Calculated properties

B3LYP-D4/C-PCM with no outer waters run on [Ni(C2H8N2)(H2O)4]2+ in water, octahedral, triplet, ligand bound by 2 amine N; ligand, in any protonation state: ethylenediamine finished: internuclear distance between the most positively charged H and the O bonded to it = 0.971 angstrom, zero-point vibrational energy = 562.5 kJ/mol, number of atoms directly bonded to the nickel atom = 6
rev-vdW-DF2 run on CH3NCH adsorbed on Si-terminated MnP-type RhSi(011) (axes b < a < c) finished: Bader net charge Q_ads = -0.50 e, change in work function due to adsorption of one adsorbate per 1.58 nm² = -0.58 eV, upper end of the adsorbate's harmonic vibrational spectrum = 3024 1/cm
LAK on r2SCAN geometries run on amorphous In-Zn oxide (In:Zn = 2:1), O atom (bonded to 3 In and 1 Zn; 3.01 Å from the defect) at interstitial H (charge -1; as H on metal; nearest metals In at 1.8 Å, In at 2.1 Å, In at 2.7 Å, Zn at 3.1 Å and Zn at 3.4 Å) (remark: such values missed their lab check; a learned potential made the glass; usually not the lowest form at this charge) finished: nuclear quadrupole coupling constant C_Q of ¹⁷O = -2.30 MHz
BEEF-vdW on rev-vdW-DF2 geometries run on pristine (100) face of TiN, ordered monolayer of the phosphonic acid C8H19O3P (R-PO(OH)2 → RPO3H* + ½ H2, R = octyl), 4.48 molecules per nm², 2 per cell (remark: not checked against measurements) finished: reaction energy per molecule relative to the uncoated surface and gas-phase molecules (negative = favorable) = -3.10 eV, φ (uncoated substrate) = 3.14 eV
r2SCAN+rVV10 run on Cs single atom on suspended monolayer h-BN containing a four-atom vacancy cluster (N + 3 nearest neighbours) (remark: not checked against measurements; leaving the opening costs more) finished: penetration barrier through the sheet from the landing site = 1.26 eV
r2SCAN+rVV10 run on zinc- and hafnium-codoped wurtzite AlN, with 16.7% and 16.7% of cation sites occupied, respectively, (0001) film at -1% biaxial strain, one quasi-random Al32Zn8Hf8N48 cell (remark: this method missed its lab check) finished: ordinary component of the high-frequency dielectric tensor, E ⊥ c = 5.05, ion-clamped dielectric constant parallel to c = 5.28
transition-state theory on HSE06-D3(BJ)//r2SCAN+rVV10 run on a-SiO2 with a surface OH coverage of 4.1 per nm², isopropoxodimethylaluminium adsorbed on a full inhibitor layer of bis(dimethylamino)dimethylsilane (bound by SiMe2(NMe2)2 + H* → SiC4H12N* + C2H7N; 2.1 per nm²), 1.45 nm² cell, gas at 10 Pa (remark: not checked against measurements; one patch of a glass that a learned potential made; the slab has a lower form; with estimated vibrations) finished: log10 of the equilibrium fractional coverage by the intact molecule at 250 °C, ignoring reactions = -4.0
LDA run on tetragonal P42/nmc phase of Hf0.5Zr0.5O2 with La (6.25% of cation sites) and Y (6.25% of cation sites), charge-balanced by vacancies on 3.12% of the O sublattice, stress-free, one quasi-random Hf14Zr14La2Y2O62 cell (remark: the same calculation in r2SCAN+rVV10 missed its lab check) finished: relative energy with respect to the ferroelectric Pca2_1 phase = -29.1 meV per formula unit
r2SCAN run on monoclinic hafnium oxide [No. 14], Hf-site Ta (Ta_Hf), net spin 0 μB at charge +1 and 1 μB at charge 0 (remark: such values missed their lab check) finished: E(q = +1, Req of q = 0) − E(q = +1, Req of q = +1) = 0.80 eV, dimensionless Huang–Rhys coupling constant S for the defect relaxing in charge state +1 from its charge 0 geometry = 14, effective phonon energy ħΩ in charge state +1, along the +1/0 configuration coordinate = 48 meV, effective phonon energy ħΩ in charge state 0, along the +1/0 configuration coordinate = 45 meV
rev-vdW-DF2 run on the reaction (Cp)* + O* → cyclo[CCHCHCHCH]* + OH* on Ru(10-15) (remark: not checked against measurements) finished: surface reaction energy ΔE, each adsorbate in its own cell = 0.08 eV
HSE06 on r2SCAN geometries run on amorphous InGaZnO4 cooled from the melt at 270 K/ps, Ga atom (neighbours O at 1.87, 1.90 and 1.91 Å; nearest metal Zn at 2.81 Å; 1.32 Å from the defect) with the most spin in its sphere at an O vacancy (charge +1; the missing O was bonded to 2 In and 1 Ga; nearest metals Ga at 1.3 Å, In at 2.3 Å, In at 3.0 Å, Zn at 3.1 Å and Zn at 3.6 Å) (remark: a learned potential made the glass; it may ionize in a larger cell; this form is never the stable one in HSE06) finished: s-orbital spin population in the atom's PAW sphere = 0.156 electrons, p-orbital spin population in the atom's PAW sphere = 0.113 electrons, d contribution to the atomic spin moment inside the PAW sphere = 0.000 electrons
r2SCAN+rVV10 run on fluorinated α-Al2O3(0001), with 15.3 bridging F per nm², etch step *AlF3 + *O + HF(g) + H2O(g) → *AlF3-F + *O-H + H2O(g) (HF splitting its H-F bond over AlF3 and O, with H2O as the proton's relay), 1.37 nm² cell finished: ZPE correction to the activation energy from the adsorbed state = 0.02 eV, vibrational zero-point correction to the saddle-point energy relative to the infinitely separated reactants = 0.17 eV, ZPVE correction to ΔE_coads of the two molecules in the pre-reaction state = 0.15 eV
transition-state theory on PBEsol with r2SCAN+rVV10's prefactor run on a single H adatom on Mo(110) (remark: the same calculation in r2SCAN+rVV10 missed its lab check on barriers) finished: single-path hopping rate in the second most favourable direction at 25 °C = 1.7e+10 s⁻¹, single-path hopping rate in the second most favourable direction at 100 °C = 6.7e+10 s⁻¹, single-path hopping rate in the second most favourable direction at 250 °C = 3.2e+11 s⁻¹, single-path hopping rate in the second most favourable direction at 400 °C = 7.8e+11 s⁻¹
PBEsol run on Al4Ca [No. 139], site-exchange disorder, long-range order parameter 0.00, where 1 is ordered and 0 random (remark: the lattice partly rebuilt itself on relaxing; a cell changed shape, which a film might not allow) finished: RMS atomic displacement from lattice sites = 1.52 angstrom, largest principal strain against the perfect crystal at equal volume (in any cell, uncertain by up to 2 points) = 29.9 %
r2SCAN run on 4H-silicon carbide, H interstitial (H_i), in the lowest form on its migration path (remark: a rival form or path lies close; not checked against measurements) finished: minimum principal component of the elastic dipole tensor, charge state +1, Fermi level at the valence band maximum (positive for expansion) = -0.1 eV, middle principal elastic dipole moment at charge +1, Fermi level at VBM (sign convention: positive expands the crystal) = 1.8 eV, P1 in the +1 charge state for EF = Ev (elastic dipole principal values ordered P1 ≥ P2 ≥ P3, positive for dilatation of the crystal) = 7.2 eV
r2SCAN+rVV10 run on free-standing (001) slab of monoclinic (P21/c) Hf0.5Zr0.5O2 with 8 cation layers, Hf and Zr in alternate planes, in-plane lattice relaxed, with areas as cut, bare (remark: not checked against measurements) finished: vertical distance from cation layer 7 to cation layer 8, counted from the face where the vacuum level is higher = 2.621 angstrom